{"formula": "C at an interstitial site near the interface between (11-20)-oriented 4H-SiC and its SiO2 overlayer", "case": "1.3 Å into the amorphous SiO2 from interface 2, bonded to 1 C + 1 H + 1 O + 1 Si at charge +2, bonded to 1 O + 2 Si at charge -2", "xc": "DFT-r2SCAN", "remark": "one site in one model; one charge is only metastable; includes a wider rearrangement of the stack; the same calculation in HSE06 missed its lab check", "thermodynamic charge-state transition energy (-1/-2) measured from the valence band top of 4H-SiC [eV]": 3.34}
{"formula": "C-site vacancy in the interface region of Al2O3 on a 4H-SiC(0001) substrate", "case": "interface 1: Al2O3 on Si-face 4H-SiC(0001), depth in SiC: 1.4 Å, nearest neighbors of site: 4 Si", "xc": "TASK", "remark": "one site in one model; the defect moves or rebonds away from this site; the same calculation in HSE06 missed its lab check", "thermodynamic charge-state transition energy (+2/0) measured from the valence band top of 4H-SiC [eV]": 1.51}